Calculated properties

compound, space group, system, functional, ionization potential (IP) [eV]
LiZnN (lithium zinc nitride), #216, "(110) surface plane, 10.4 Å thick", MS2, 3.76
GeSe2 (germanium diselenide), -, nanosheet, PBE+D3(BJ), 4.93